Relaxed structures from a DFT study of Ga on Mo's site in free-standing monolayer 2H-MoTe2

They can include metastable forms and reference structures, such as a clean host or a free molecule. Learned potentials proposed many of the starting structures, and made any amorphous part.

A slab (GaMo35Te72, charge +2, net moment 1 μB), relaxed in rev-vdW-DF2:
108
Lattice="21.2289 0 0 -10.6145 18.3848 0 0 0 20" pbc="T T F"
Te -1.756 5.177 8.068
Te 1.759 5.179 8.078
Te -5.211 17.337 8.138
Te 5.205 17.331 8.13
Te 7.097 2.046 8.196
Te 10.616 2.046 8.17
Te 14.141 2.046 8.203
Te 17.668 2.048 8.19
Te 3.574 2.056 8.186
Te 5.303 5.127 8.194
Te 8.849 5.114 8.192
Te 12.38 5.113 8.192
Te 15.927 5.127 8.186
Te -3.549 8.167 8.199
Te 0.003 8.165 8.214
Te 3.551 8.174 8.191
Te 7.085 8.174 8.176
Te 10.613 8.173 8.177
Te 14.142 8.172 8.177
Te -5.301 11.22 8.176
Te -1.765 11.226 8.179
Te 1.764 11.227 8.179
Te 5.299 11.22 8.175
Te 8.84 11.226 8.19
Te 12.387 11.226 8.192
Te -7.052 14.266 8.168
Te -3.529 14.279 8.201
Te -0.002 14.282 8.177
Te 3.525 14.278 8.2
Te 7.046 14.261 8.168
Te 10.613 14.273 8.167
Te 8.627 17.345 8.166
Te -8.642 17.355 8.168
Te -1.746 17.355 8.185
Te 1.745 17.354 8.186
Te 0.001 2.013 8.602
Mo 3.749 0.005 9.999
Mo 10.615 0.017 10
Mo 5.319 3.082 10
Mo 8.867 3.061 10
Mo 12.365 3.061 10
Mo 15.927 3.094 10
Mo 1.949 3.335 10
Mo 19.287 3.349 10
Mo -0.005 6.049 10
Mo -3.484 6.09 10
Mo 3.485 6.115 10
Mo 7.069 6.144 9.999
Mo 10.615 6.146 9.999
Mo 14.166 6.137 10
Mo -1.781 9.193 10
Mo 1.789 9.195 10
Mo 5.325 9.189 9.999
Mo 8.848 9.182 9.999
Mo 12.379 9.179 9.999
Mo 15.9 9.188 10
Mo -7.052 12.238 9.999
Mo -3.535 12.225 10
Mo -0.002 12.245 10
Mo 3.534 12.226 9.999
Mo 7.049 12.235 9.999
Mo 10.612 12.248 9.999
Mo 8.801 15.211 9.999
Mo 12.422 15.216 9.999
Mo -5.306 15.331 9.999
Mo -1.751 15.31 10
Mo 1.749 15.309 10
Mo 5.301 15.333 9.999
Ga 10.607 17.285 9.998
Mo -3.516 18.364 10
Mo 3.522 18.357 10
Mo 6.851 18.382 10
Te 0.001 2.013 11.397
Te 7.097 2.046 11.803
Te 10.616 2.046 11.829
Te 14.141 2.046 11.796
Te 17.668 2.048 11.81
Te 3.574 2.056 11.813
Te 5.304 5.127 11.806
Te 8.849 5.114 11.808
Te 12.38 5.113 11.808
Te 15.927 5.127 11.814
Te -3.549 8.168 11.801
Te 0.003 8.166 11.785
Te 3.552 8.174 11.809
Te 7.086 8.174 11.822
Te 10.613 8.174 11.822
Te 14.142 8.172 11.822
Te -5.301 11.22 11.823
Te -1.766 11.226 11.821
Te 1.764 11.228 11.82
Te 5.299 11.22 11.824
Te 8.84 11.226 11.808
Te 12.387 11.226 11.806
Te -7.052 14.266 11.83
Te -3.529 14.279 11.798
Te -0.002 14.282 11.822
Te 3.525 14.278 11.799
Te 7.046 14.261 11.83
Te 10.613 14.273 11.831
Te 8.629 17.345 11.832
Te -8.643 17.355 11.829
Te -1.746 17.354 11.814
Te 1.745 17.354 11.814
Te -1.756 5.177 11.932
Te 1.759 5.179 11.921
Te -5.212 17.337 11.861
Te 5.205 17.331 11.869

A slab (GaMo35Te72, charge +1, net moment 2 μB), relaxed in r2SCAN+rVV10:
108
Lattice="21.2375 0 0 -10.6187 18.3922 0 0 0 20" pbc="T T F"
Te -1.77 5.184 8.113
Te 1.771 5.184 8.113
Te 3.577 2.045 8.211
Te 7.1 2.043 8.206
Te 10.619 2.044 8.195
Te 14.138 2.043 8.206
Te 17.661 2.045 8.211
Te 5.306 5.125 8.215
Te 8.85 5.11 8.207
Te 12.388 5.11 8.207
Te 15.932 5.125 8.215
Te -3.55 8.187 8.201
Te 0 8.174 8.235
Te 3.55 8.187 8.201
Te 7.084 8.172 8.196
Te 10.619 8.168 8.201
Te 14.154 8.172 8.196
Te -5.301 11.225 8.196
Te -1.766 11.238 8.196
Te 1.766 11.237 8.196
Te 5.301 11.225 8.195
Te 8.843 11.221 8.206
Te 12.395 11.221 8.207
Te -7.055 14.263 8.185
Te -3.532 14.288 8.216
Te 0 14.293 8.199
Te 3.532 14.288 8.216
Te 7.055 14.263 8.185
Te 10.619 14.258 8.182
Te -8.66 17.341 8.18
Te -5.218 17.34 8.159
Te 5.219 17.34 8.158
Te 8.66 17.341 8.18
Te -1.749 17.361 8.2
Te 1.749 17.361 8.2
Te 0 1.992 8.619
Mo 10.619 0.007 10
Mo 5.334 3.074 10
Mo 8.863 3.06 10
Mo 12.375 3.06 10
Mo 15.904 3.074 10
Mo 1.929 3.312 10
Mo 19.309 3.311 10
Mo -3.498 6.145 10
Mo 0 6.069 10
Mo 3.498 6.145 10
Mo 7.078 6.143 10
Mo 10.619 6.133 10
Mo 14.16 6.143 10
Mo -1.791 9.208 10
Mo 1.792 9.208 10
Mo 5.321 9.192 10
Mo 8.848 9.181 10
Mo 12.39 9.18 10
Mo 15.917 9.192 10
Mo -7.057 12.238 10
Mo -3.535 12.238 10
Mo 3.535 12.238 10
Mo 7.057 12.238 9.999
Mo 10.619 12.24 9.999
Mo 0 12.253 10
Mo 8.813 15.208 9.998
Mo 12.425 15.208 9.998
Mo -5.31 15.331 10
Mo -1.756 15.319 10
Mo 1.756 15.319 10
Mo 5.31 15.331 9.999
Ga 10.619 17.252 9.997
Mo -6.887 18.37 9.999
Mo -3.514 18.373 10
Mo 3.515 18.373 10
Mo 6.887 18.37 9.999
Te 0 1.99 11.378
Te 3.576 2.044 11.788
Te 7.1 2.042 11.794
Te 10.619 2.044 11.806
Te 14.138 2.042 11.794
Te 17.661 2.044 11.788
Te 5.306 5.125 11.786
Te 8.85 5.11 11.794
Te 12.388 5.11 11.793
Te 15.932 5.125 11.786
Te -3.55 8.187 11.8
Te 0 8.174 11.765
Te 3.55 8.187 11.799
Te 7.084 8.173 11.805
Te 10.619 8.168 11.8
Te 14.154 8.173 11.805
Te -5.302 11.225 11.805
Te -1.766 11.238 11.805
Te 1.766 11.238 11.805
Te 5.302 11.225 11.804
Te 8.844 11.222 11.793
Te 12.394 11.222 11.793
Te -7.056 14.264 11.814
Te -3.532 14.288 11.784
Te 0 14.293 11.802
Te 3.532 14.288 11.784
Te 7.056 14.264 11.813
Te 10.619 14.26 11.815
Te -8.661 17.341 11.817
Te -5.219 17.34 11.841
Te 5.219 17.34 11.841
Te 8.661 17.341 11.817
Te -1.749 17.361 11.8
Te 1.749 17.361 11.8
Te -1.77 5.184 11.887
Te 1.771 5.184 11.887

A slab (GaMo35Te72, charge +1, net moment 2 μB), relaxed in rev-vdW-DF2:
108
Lattice="21.2289 0 0 -10.6145 18.3848 0 0 0 20" pbc="T T F"
Te -1.766 5.172 8.096
Te 1.766 5.172 8.096
Te -5.21 17.335 8.142
Te 5.211 17.336 8.142
Te 3.577 2.048 8.188
Te 7.098 2.043 8.192
Te 10.614 2.045 8.179
Te 14.131 2.043 8.192
Te 17.652 2.048 8.187
Te 5.302 5.122 8.202
Te 8.847 5.112 8.192
Te 12.382 5.112 8.192
Te 15.927 5.122 8.202
Te -3.546 8.179 8.186
Te 0 8.165 8.222
Te 3.546 8.179 8.186
Te 7.081 8.172 8.179
Te 10.615 8.171 8.186
Te 14.148 8.172 8.179
Te -5.298 11.22 8.182
Te -1.764 11.23 8.179
Te 1.763 11.23 8.179
Te 5.298 11.22 8.182
Te 8.839 11.225 8.192
Te 12.39 11.225 8.192
Te -7.044 14.26 8.161
Te -3.527 14.282 8.202
Te 0 14.285 8.183
Te 3.527 14.282 8.202
Te 7.044 14.26 8.161
Te 10.615 14.272 8.177
Te -8.639 17.342 8.166
Te 8.638 17.342 8.165
Te -1.746 17.355 8.184
Te 1.746 17.355 8.184
Te 0 1.986 8.599
Mo 10.614 0.008 10
Mo 5.328 3.068 10
Mo 8.86 3.063 10
Mo 12.369 3.063 10
Mo 15.901 3.068 10
Mo 1.939 3.298 10
Mo 19.29 3.297 10
Mo -3.488 6.135 10
Mo 0 6.054 10
Mo 3.488 6.135 10
Mo 7.075 6.144 10
Mo 10.614 6.136 10
Mo 14.154 6.144 10
Mo -1.791 9.202 10.001
Mo 1.791 9.202 10
Mo 5.317 9.185 10
Mo 8.842 9.183 10
Mo 12.387 9.183 10
Mo 15.912 9.185 10
Mo -7.051 12.24 10
Mo -3.53 12.231 10
Mo 0 12.246 10
Mo 3.53 12.231 10
Mo 7.051 12.24 9.999
Mo 10.615 12.241 9.999
Mo -8.782 15.209 9.998
Mo 8.782 15.209 9.998
Mo -5.307 15.325 10
Mo -1.752 15.315 10
Mo 1.752 15.314 10
Mo 5.307 15.325 9.999
Ga 10.614 17.25 9.997
Mo -6.869 18.382 9.999
Mo -3.51 18.366 10
Mo 3.51 18.365 10
Mo 6.869 18.382 9.999
Te 0 1.984 11.398
Te 3.577 2.048 11.812
Te 7.098 2.043 11.808
Te 10.615 2.045 11.822
Te 14.131 2.043 11.808
Te 17.652 2.048 11.812
Te 5.302 5.122 11.798
Te 8.847 5.112 11.809
Te 12.382 5.112 11.809
Te 15.927 5.122 11.798
Te -3.546 8.179 11.815
Te 0 8.165 11.778
Te 3.546 8.179 11.814
Te 7.081 8.172 11.821
Te 10.614 8.172 11.814
Te 14.148 8.172 11.821
Te -5.298 11.22 11.818
Te -1.764 11.23 11.822
Te 1.764 11.23 11.822
Te 5.298 11.22 11.818
Te 8.84 11.226 11.807
Te 12.389 11.226 11.808
Te -7.045 14.26 11.837
Te -3.527 14.282 11.798
Te 0 14.285 11.818
Te 3.527 14.282 11.798
Te 7.045 14.26 11.837
Te 10.614 14.274 11.82
Te -8.64 17.342 11.831
Te 8.64 17.342 11.831
Te -1.746 17.355 11.817
Te 1.746 17.355 11.817
Te -1.766 5.171 11.904
Te 1.766 5.171 11.904
Te -5.211 17.336 11.857
Te 5.211 17.335 11.857

A slab (GaMo35Te72, net moment 3 μB), relaxed in rev-vdW-DF2:
108
Lattice="21.2289 0 0 -10.6145 18.3848 0 0 0 20" pbc="T T F"
Te -7.026 14.25 8.146
Te 7.025 14.249 8.143
Te 10.614 14.27 8.125
Te -8.577 17.302 8.052
Te -5.202 17.341 8.136
Te 5.201 17.341 8.135
Te 8.577 17.301 8.053
Te 7.079 2.047 8.216
Te 10.615 2.046 8.202
Te 14.15 2.047 8.216
Te -1.749 5.133 8.199
Te 1.749 5.134 8.199
Te 5.291 5.115 8.231
Te 8.84 5.107 8.215
Te 12.389 5.108 8.215
Te 15.938 5.115 8.231
Te -3.534 8.167 8.22
Te 3.534 8.167 8.22
Te 7.072 8.164 8.201
Te 10.615 8.164 8.197
Te 14.158 8.164 8.201
Te -5.289 11.212 8.19
Te -1.76 11.222 8.205
Te 1.759 11.222 8.204
Te 5.288 11.212 8.189
Te 8.833 11.218 8.183
Te 12.396 11.218 8.183
Te -3.516 14.279 8.205
Te -0.001 14.285 8.197
Te 3.515 14.279 8.204
Te -1.747 17.358 8.203
Te 1.746 17.358 8.202
Te 3.517 2.067 8.252
Te 17.711 2.067 8.25
Te 0 8.158 8.254
Te 0 1.9 8.614
Ga 10.616 17.443 9.792
Mo 8.797 15.232 9.932
Mo 12.431 15.233 9.934
Mo 10.615 0.006 10.018
Mo 5.321 3.07 10.034
Mo 8.854 3.058 10.021
Mo 12.375 3.058 10.021
Mo 15.908 3.07 10.034
Mo -3.508 6.14 10.044
Mo 3.508 6.14 10.044
Mo 7.071 6.138 10.025
Mo 10.615 6.132 10.017
Mo 14.158 6.138 10.025
Mo -1.781 9.202 10.034
Mo 1.781 9.202 10.034
Mo 5.312 9.19 10.019
Mo 8.844 9.186 10.005
Mo 12.385 9.186 10.005
Mo 15.917 9.19 10.019
Mo -7.052 12.241 9.993
Mo -3.532 12.235 10.011
Mo 3.532 12.236 10.011
Mo 7.051 12.241 9.992
Mo 0 12.253 10.02
Mo 10.615 12.253 9.971
Mo -5.299 15.328 9.989
Mo -1.753 15.313 10.013
Mo 1.751 15.313 10.012
Mo 5.299 15.328 9.988
Mo -6.882 18.357 9.989
Mo -3.516 18.365 10.015
Mo 3.515 18.364 10.015
Mo 6.88 18.359 9.988
Mo -1.843 3.237 10.101
Mo 1.841 3.238 10.101
Mo 0 6.1 10.068
Te -8.728 17.378 11.74
Te 8.727 17.377 11.738
Te 3.563 2.017 11.831
Te 7.092 2.034 11.831
Te 10.615 2.042 11.838
Te 14.137 2.034 11.829
Te 17.665 2.016 11.831
Te 0 2.186 11.826
Te 5.308 5.115 11.837
Te 8.847 5.109 11.827
Te 12.382 5.109 11.827
Te 15.921 5.115 11.837
Te -3.55 8.191 11.845
Te 0 8.192 11.837
Te 3.551 8.191 11.844
Te 7.085 8.179 11.831
Te 10.615 8.178 11.821
Te 14.144 8.179 11.831
Te -5.309 11.235 11.826
Te -1.769 11.243 11.839
Te 1.769 11.243 11.839
Te 5.309 11.235 11.825
Te 8.85 11.245 11.794
Te 12.379 11.244 11.795
Te -7.077 14.291 11.798
Te -3.538 14.288 11.804
Te 0 14.292 11.834
Te 3.538 14.289 11.803
Te 7.076 14.29 11.798
Te 10.614 14.312 11.759
Te -1.752 17.354 11.829
Te 1.752 17.353 11.829
Te -1.782 5.19 11.947
Te 1.781 5.191 11.948
Te -5.233 17.329 11.858
Te 5.234 17.329 11.856

A slab (GaMo35Te72, charge -1), relaxed in rev-vdW-DF2:
108
Lattice="21.2289 0 0 -10.6145 18.3848 0 0 0 20" pbc="T T F"
Te -8.518 17.271 7.951
Te 8.517 17.271 7.951
Te -7.003 14.245 8.147
Te 7.002 14.244 8.147
Te 10.615 14.262 8.075
Te -5.171 17.343 8.145
Te 5.17 17.342 8.144
Te 7.065 8.16 8.243
Te 10.614 8.162 8.232
Te 14.164 8.16 8.242
Te -5.281 11.211 8.218
Te -1.756 11.216 8.245
Te 1.756 11.216 8.246
Te 5.281 11.21 8.218
Te 8.825 11.215 8.197
Te 12.404 11.215 8.198
Te -3.498 14.272 8.223
Te 0 14.28 8.233
Te 3.497 14.272 8.223
Te -1.738 17.356 8.238
Te 1.737 17.356 8.238
Te 7.074 2.05 8.259
Te 10.615 2.049 8.251
Te 14.156 2.049 8.258
Te 3.483 2.078 8.32
Te 17.749 2.078 8.322
Te -1.74 5.125 8.275
Te 1.74 5.124 8.277
Te 5.286 5.108 8.279
Te 8.837 5.108 8.26
Te 12.392 5.107 8.26
Te 15.943 5.108 8.278
Te -3.528 8.165 8.267
Te 0 8.155 8.305
Te 3.528 8.164 8.267
Te 0 1.933 8.583
Ga 10.613 17.72 9.526
Mo 8.825 15.253 9.872
Mo 12.405 15.254 9.872
Mo 8.845 9.193 10.032
Mo 12.384 9.193 10.032
Mo -7.051 12.249 10.006
Mo -3.531 12.239 10.041
Mo 3.53 12.239 10.042
Mo 7.051 12.249 10.006
Mo 10.614 12.271 9.96
Mo -5.276 15.332 9.994
Mo -1.75 15.31 10.045
Mo 1.75 15.31 10.045
Mo 5.275 15.332 9.993
Mo -6.881 18.32 9.986
Mo 6.879 18.317 9.986
Mo -3.504 18.361 10.048
Mo 3.505 18.361 10.048
Mo 10.614 0.001 10.059
Mo 5.319 3.064 10.081
Mo 8.85 3.06 10.064
Mo 12.379 3.059 10.064
Mo 15.91 3.064 10.081
Mo -3.514 6.146 10.093
Mo -0.001 6.12 10.136
Mo 3.514 6.145 10.093
Mo 7.069 6.137 10.069
Mo 10.614 6.134 10.058
Mo 14.16 6.138 10.068
Mo -5.31 9.199 10.056
Mo -1.778 9.206 10.081
Mo 1.778 9.206 10.082
Mo 5.31 9.198 10.057
Mo 0 12.253 10.059
Mo -1.797 3.229 10.185
Mo 1.8 3.226 10.184
Te -8.832 17.451 11.607
Te 8.832 17.45 11.607
Te 10.614 14.357 11.72
Te 8.86 11.271 11.802
Te 12.369 11.271 11.802
Te -7.109 14.337 11.769
Te -3.545 14.293 11.83
Te 3.545 14.292 11.831
Te 7.108 14.337 11.768
Te 3.548 1.987 11.86
Te 7.089 2.023 11.87
Te 10.615 2.041 11.876
Te 14.141 2.023 11.87
Te 17.683 1.987 11.858
Te 5.307 5.108 11.883
Te 8.846 5.111 11.868
Te 12.383 5.111 11.868
Te 15.923 5.108 11.883
Te -3.555 8.198 11.888
Te 0 8.207 11.896
Te 3.555 8.198 11.888
Te 7.088 8.189 11.864
Te 10.615 8.191 11.851
Te 14.141 8.189 11.863
Te -5.32 11.253 11.852
Te -1.774 11.251 11.877
Te 1.773 11.251 11.877
Te 5.32 11.253 11.852
Te 0 14.293 11.869
Te -5.242 17.323 11.87
Te -1.753 17.348 11.866
Te 1.753 17.348 11.866
Te 5.242 17.322 11.871
Te -0.001 2.244 12.049
Te -1.787 5.199 12.002
Te 1.787 5.196 12.001

A slab (GaMo35Te72, charge -2, net moment 1 μB), relaxed in rev-vdW-DF2:
108
Lattice="21.2289 0 0 -10.6145 18.3848 0 0 0 20" pbc="T T F"
Te 0.089 2.316 7.979
Te 8.59 17.136 7.981
Te 17.683 2.043 8.103
Te -1.772 5.175 8.125
Te 6.973 14.19 8.122
Te 5.207 17.317 8.13
Te 3.587 2.005 8.237
Te 10.608 2.035 8.224
Te 14.136 2.03 8.182
Te 5.319 5.115 8.239
Te 8.851 5.106 8.231
Te 12.384 5.112 8.212
Te 15.924 5.125 8.183
Te 1.823 5.204 8.15
Te -3.538 8.195 8.199
Te 0.004 8.201 8.209
Te 3.547 8.201 8.205
Te 7.085 8.179 8.23
Te 10.623 8.188 8.241
Te 14.154 8.188 8.22
Te -5.303 11.248 8.246
Te -1.776 11.247 8.221
Te 1.751 11.236 8.211
Te 5.282 11.209 8.219
Te 8.857 11.254 8.244
Te -0.023 14.288 8.223
Te 3.49 14.271 8.206
Te -1.776 17.349 8.231
Te 1.729 17.346 8.196
Te 7.086 2.022 8.254
Te 12.397 11.266 8.257
Te -7.051 14.325 8.252
Te -3.546 14.305 8.274
Te 10.674 14.368 8.33
Te -5.31 17.342 8.277
Te -8.979 17.465 8.596
Ga 20.611 0.315 9.645
Mo -1.787 3.134 9.887
Mo 6.96 18.364 9.887
Mo 5.322 3.073 10.044
Mo 8.86 3.065 10.041
Mo 12.393 3.061 10.011
Mo 15.935 3.054 9.952
Mo 1.872 3.202 9.961
Mo -3.519 6.144 9.988
Mo 0.011 6.13 9.979
Mo 7.093 6.142 10.038
Mo 10.625 6.129 10.033
Mo 14.161 6.132 10.011
Mo 3.537 6.19 10.024
Mo -5.297 9.184 10.032
Mo -1.773 9.203 10.02
Mo 1.779 9.208 10.024
Mo 5.3 9.188 10.037
Mo 8.841 9.205 10.042
Mo 12.402 9.203 10.045
Mo -0.003 12.248 10.036
Mo 3.513 12.239 10.025
Mo 7.028 12.243 10.03
Mo 8.649 15.169 9.978
Mo 1.745 15.316 10.021
Mo 5.287 15.284 9.983
Mo 0 18.372 10.032
Mo 3.506 18.358 9.989
Mo 3.662 0.034 10.133
Mo -3.52 12.243 10.056
Mo -7.043 12.271 10.07
Mo 10.617 12.258 10.065
Mo -5.305 15.302 10.107
Mo -1.75 15.32 10.055
Mo -3.506 18.35 10.065
Mo -8.684 15.261 10.178
Te 0.096 2.013 11.635
Te 17.742 2.009 11.709
Te 8.815 17.273 11.657
Te 7.088 2.044 11.849
Te 10.638 2.041 11.833
Te 14.189 2.032 11.786
Te -1.751 5.067 11.778
Te 5.307 5.131 11.832
Te 8.857 5.111 11.845
Te 12.405 5.099 11.825
Te 15.95 5.078 11.784
Te 1.775 5.151 11.825
Te -3.523 8.148 11.828
Te -0.001 8.157 11.806
Te 7.078 8.178 11.849
Te 10.622 8.177 11.84
Te 14.167 8.157 11.839
Te 1.761 11.23 11.847
Te 5.281 11.223 11.845
Te 8.826 11.248 11.848
Te 3.522 14.297 11.813
Te 10.567 14.351 11.823
Te 1.777 17.358 11.832
Te 5.311 17.356 11.777
Te 3.539 2.103 11.857
Te 3.533 8.19 11.853
Te -5.284 11.207 11.86
Te -1.755 11.217 11.854
Te 12.391 11.245 11.861
Te -3.502 14.282 11.873
Te 0.012 14.286 11.852
Te 6.987 14.253 11.87
Te -5.247 17.351 11.933
Te -1.739 17.356 11.871
Te -6.99 14.235 11.981
Te -8.68 17.293 12.021
